hydroxylated monoclinic HfO2(-111), with 2.3 terminal OH and 2.3 bridging OH per nm², Hf atom (in C9H17HfN2; bonded to 2 N and 5 C, and to 2 O of the surface) of the adsorbed product of the step O-H* + HfCp(NMe2)3 → O-Hf(C5H5)(NMe2)2* + HNMe2, coverage 0.76 per nm² | r2SCAN ΔSCF on r2SCAN+rVV10 geometries (remark: its lab check passed, but had no case like this; the product may have lower forms; less sure for a transition metal in a compound) | EB(Hf 4f7/2) − EB(substrate Hf 4f7/2) -0.27 eV | Hf 4f7/2 XPS shift due to initial-state effects, measured from the substrate's own peak -0.11 eV | final-state relaxation term in BE(Hf 4f7/2) − BE(substrate Hf 4f7/2) -0.16 eV